First-principles data

r²SCAN predicts that CuPtO3 (Cmmm, No. 65) has a SOC-corrected cohesive energy of 4.21 eV atom⁻¹.

r²SCAN+rVV10 predicts that Rb2PtH2 (I4/mmm, No. 139) has a SOC-corrected cohesive energy of 2.71 eV atom⁻¹.

r²SCAN gives NaLi2IrCl6 (R3, No. 146) a SOC-corrected cohesive energy of 3.33 eV atom⁻¹.

r²SCAN predicts that KTaSiO5 (C2/c) has a SOC-corrected cohesive energy of 6.33 eV atom⁻¹.